First-principles data

Compound & Symmetry & System & Theory & Result \\
\hline
intermetallic MgAg2In3 & P-4m2 & spin-orbit: if heavy & r2SCAN & Allen-Dynes logarithmic average frequency ωln (r2SCAN, any SOC correction included) 9.6 meV; clean-limit London penetration depth (r2SCAN, with any spin-orbit correction) 33 nm; clean-limit coherence length 4416 nm; λ × mean-squared phonon energy from r2SCAN (SOC correction included, if any) 65 meV² \\
AlCdSSb & Pmn21 & temperature: 300, bands: hse06, carriers: holes, doping: 19 & strained cells' levels (r2SCAN, without spin-orbit coupling) & deformation potential E_def of the valence band 3.3 eV \\
lanthanum silver antimonide (LaAgSb2) & P4/nmm & (102) facet & r2SCAN & electron work function 3.84 eV \\
Ca3GaO7Sb & I4mm & - & HSE06 with spin-orbit coupling & HSE06 spin splitting at the conduction band minimum 0.000 meV; Eg (HSE06+SOC) 3.73 eV; HSE06 spin splitting at the valence band maximum 0.000 meV; HSE06 Rashba coefficient αR at the VBM 0.01 eV Å; αR (CBM, HSE06) 0.0248 eV Å; difference between the minimum direct gap and the fundamental gap (HSE06+SOC) 0.58 eV \\